[TASK] an O vacancy with added S near the interface of amorphous HfO2 on amorphous In2O3, 2.0 Å into the amorphous HfO2 from interface 1 (remark: one site in one model; a metastable level in HSE06; the same calculation in HSE06 missed its lab check): thermodynamic charge-state transition energy (+1/0) measured from the valence band top of amorphous In2O3 = 1.36 eV